Simulation summary

crystal, case, theory, remark, C_Q(⁶⁷Zn) [MHz]
amorphous phase of InGaZnO4 (270 K/ps quench), "Zn atom (bonded to 4 O at 1.88 to 2.16 Å), defect-free, quenched sample 6", LAK on r²SCAN geometries, such values missed their lab check; a learned potential made the glass, 35.9